Simulation summary

We ran SevenNet-0 (machine-learned potential) on HfZrCN (space group P2/m) (initial symmetry P2/m, configuration 2) and found that its E_f is -1.4 eV per atom.
We ran PBE+U on Cs3CuCrO4 (space group Amm2) and found that its largest on-site spin moment is 2.890 μ_B.